Within PBE0, a neutral Cd vacancy in spinel CdIn2O4 [Fd-3m] (28-atom cell) (remark: doubtful) is found to have a calculated max. energy gap near E$_{F}$ of 2.122 eV.